Computed values

Q: What does Boltzmann equation in r²SCAN give for ZrOS [P213]?
A: The share of the lattice thermal conductivity that is tunnelling between modes at 300 K by the Boltzmann equation in r2SCAN is 1.93 %, the ratio of the best direction's lattice thermal conductivity to the worst's at 300 K by the Boltzmann equation in r2SCAN is 1.00, the lattice thermal conductivity in its worst direction at 300 K by the Boltzmann equation in r2SCAN is 9.13 W/(m K), the mean width of the phonons, as a share of their frequency, at 300 K by the Boltzmann equation in r2SCAN is 0.76 % and the mean lattice thermal conductivity in r2SCAN at 300 K is 9.13 W/(m K).